Computed values

With DFT-r2SCAN, we obtain for chromium on the phosphorus site in Ag3PS4 (silver orthothiophosphate) (space group Pmn21, #31) (substitution level 1/4) a lattice parameter a of 7.650 Å, a b-axis lattice constant of 6.864 Å, a c lattice constant of 6.583 Å, a mean dopant–neighbour distance over the 4 closest atoms of 2.147 Å and a relative change in mean atomic volume of 0.639 %. With DFT-r2SCAN, we obtain for tungsten on the indium site in CuInTe2 (copper indium ditelluride) (space group I-42d, #122) (10% W doping) a lattice parameter a of 6.209 Å, a c lattice constant of 12.47 Å, a mean dopant–neighbour distance over the 4 closest atoms of 2.629 Å and a relative change in mean atomic volume of -0.907 %. With DFT-r2SCAN, we obtain for Sc4Pt2CuZn (space group R-3m, #166) a lattice parameter a of 4.637 Å, a c lattice constant of 22.71 Å, a theoretical density of 8.233 g/cc, a mean distance to the closest neighbouring atom of 2.815 Å and a shortest interatomic contact of 2.794 Å. Calculations on chromium on the molybdenum site in Mo2Si (space group I4/mcm, #140) (substitution level 1/16) with DFT-r2SCAN yield a lattice parameter a of 5.910 Å, a c lattice constant of 4.906 Å, a mean dopant–neighbour distance over the 15 closest atoms of 2.882 Å and a relative change in mean atomic volume of -1.023 %. Calculations on SbGaO3 (space group Cm, #8) with DFT-HSE06 yield a lattice parameter a of 5.355 Å, a b-axis lattice constant of 5.278 Å, a c lattice constant of 4.691 Å, a theoretical density of 6.019 g/cc, a mean distance to the closest neighbouring atom of 1.911 Å and a mean interatomic distance between antimony and its 5 nearest neighbouring atoms of 2.295 Å. Calculations on rhodium on the cobalt site (next to 6 Co, 3 Ni and 3 Pd) in Co2Pd2Ni3 (space group R3m, #160) (25% Rh doping) with DFT-r2SCAN yield a lattice parameter a of 2.602 Å, a c lattice constant of 44.10 Å, a mean dopant–neighbour distance over the 12 closest atoms of 2.638 Å and a relative change in mean atomic volume of 1.935 %. With DFT-r2SCAN, we obtain for C substituting for N (site 4 of 6) in TiVW4N6 (space group Pm) (1 in 12) a lattice parameter a of 5.700 Å, a b-axis lattice constant of 2.797 Å, a c lattice constant of 7.532 Å, a mean dopant–neighbour distance over the 6 closest atoms of 2.161 Å and a relative change in mean atomic volume of 0.287 %. Calculations on silicon on the germanium site in Zr2Fe3Ge (space group P63/mmc, #194) (substitution level 1/6) with DFT-r2SCAN yield a lattice parameter a of 5.011 Å, a c lattice constant of 8.289 Å, a mean dopant–neighbour distance over the 6 closest atoms of 2.521 Å and a relative change in mean atomic volume of -0.529 %.